Calculated properties

SnSi₃O₈ [No. 65], neutral Si vacancy defect (Vac_Si) (site 1 of 2), supercell size: 24 atoms
functional: rSCAN
total magnetic moment per cell: 4 Bohr magnetons
largest atomic spin magnetic moment: 0.543 Bohr magnetons

Ge₂Si [No. 22], Mn-for-Si substitution (Mn_Si), biaxially strained by -1% in the (110) plane ({100} in cubic notation), substituted fraction 1/10
functional: DFT (LDA)
total magnetic moment per cell: 3 Bohr magnetons
largest atomic spin magnetic moment: 3.136 Bohr magnetons